DFT results

At the HSE level, a vacancy on the silicon sublattice neighboring the oxygen interstitial (V$_\text{Si}$–O$_\text{i}$) in beta-trisilicon tetranitride (space group P6$_3$/m) (charge +3, spin 1/2, about C1 symmetry, nucleus: N with 1 N at 1.36 Å and 2 Si at 1.77 to 1.83 Å, 1.36 Å from the atom with the most spin) shows a principal ¹⁴N hyperfine value (smallest in size) of -2.94 MHz, a principal ¹⁴N hyperfine value (middle in size) of -3.41 MHz, a principal ¹⁴N hyperfine value (largest in size) of 15.8 MHz and a core-polarization part of the isotropic ¹⁴N hyperfine coupling of -5.21 MHz.